{"formula": "tetragonal Cu2MgSiS4", "sg": "I-42m, #121", "case": "under biaxial strain of +2.25% in the (001) plane, other dimensions fixed", "xc": "r2SCAN+D3(BJ)", "remark": "without LO-TO splitting", "maximum zone-center phonon frequency (no LO-TO splitting) [1/cm]": 485}